Crystal, Symmetry, Case, Functional, Strain normal to the (0001) plane [%]
GeSi3, "P3m1, no. 156", -3% biaxial strain in the (0001) plane, r²SCAN, 0.975